Calculations on a pair made of an aluminum substitutional on zinc and an oxygen-site vacancy in IGZO (#10) (ordered-cation model, O site with local environment In×3, Zn×1, mean 2.12 Å, N↑ − N↓ equivalent to 0 μB at q = +3 and 1 μB at q = +2) with DD-r²SCAN (remark: one charge is never the lowest (negative U); the pair isn't bound at some charges; from an extrapolated curve; such values missed their lab check) yield a lattice relaxation energy in charge state +2, starting from the relaxed structure of charge state +3 of 0.83 eV and a S (q = +2, from the q = +3 geometry) of 30.